First-principles data

compound  space group  case  functional  remark  conduction band minimum below the vacuum level [eV]
YScCSe  R3m  (11-20) surface, 3.6 Å film  DFT-HSE06  -  2.2
AgBSe2  -  ultrathin sheet  mBEEF  -  4.1
(001)-oriented RbHgBr3 surface  C2/m  10.2 Å thick  DFT-r2SCAN  -  3.8
(001)-oriented ScCuSe2 surface  C2/m  11.7 Å thick  HSE12s  -  3.6
(100)-oriented CaFeO2Cl surface  C2/m  4.7 Å thick  DFT-HSE06  not the ground state; doubtful  4.9
PbSnSe2  -  neutral antisite Se on the Pb sublattice in a sheet, 36-atom supercell  HSEsol  doubtful  4.9
LaInOSe2  P4/nmm  (100) surface, 8.2 Å film  BLYP  -  2.7
ordered PtS1.5Se0.5  -  neutral antisite S on the Se sublattice in a sheet, 36-atom supercell  DFT (LDA)  doubtful  4.7
(110)-oriented MgZrN2 surface  I41/amd  4.7 Å thick  DFT-r2SCAN  -  3.3
(11-20)-oriented SrAgBi surface  P63mc  4.9 Å thick  DFT-HSE06  -  3.1
(11-20)-oriented ordered AlAs0.4Sb0.6 surface  R3m  8.4 Å thick  DFT-PBEsol  -  4.3
CsPbTlCl6  P312  (11-20) surface, 14.4 Å film  TM  -  4.7
(110)-oriented MgCuP surface  F-43m  4.1 Å thick  DFT-r2SCAN  -  2.8
(010)-oriented ordered Cd0.4Hg0.4Zn0.2S surface  Cm  4.1 Å thick  HSE12s  -  3.7
(010)-oriented YWN3 surface  Pmc21  5.9 Å thick  HISS  -  3.5
InSbGeTe4  R3m  ultrathin sheet, 1L nanosheet  r2SCAN+rVV10  doubtful  4.4